Computed values

Calculations on a Nb<sub>C</sub> center in 3C-SiC (charge state +3, Nb relaxed off-center, resembling an interstitial–vacancy pair) with HSE06 (partly with r2SCAN force constants) + T-matrix (remark: not checked against measurements; the defect's scattering is probably a little low; a charged defect's resonance can depend on the cell's size) yield a ν<sub>res</sub>, lowest resonant scattering frequency of phonons, sharp or broad, from phase shifts of 4.7 THz.
With HSE06 (partly with r2SCAN force constants) + T-matrix, we obtain for Pt on Zn's site in wurtzite ZnO [P63mc] (charge -1, 1 unpaired electron, Pt relaxed off the site) (remark: not checked against measurements; the defect's scattering is probably a little low; a charged defect's resonance can depend on the cell's size; leaves out scattering by the defect's spin or reorientation) a ν<sub>res</sub>, lowest resonant scattering frequency of phonons, sharp or broad, from phase shifts of 1.3 THz.